With PBE+D3, we obtain for a sheet of In2SeS in Pm (2 layers) (remark: doubtful) a directional harmonic mean hole mass ⟨1/mh*⟩⁻¹ of 3.157 m_e.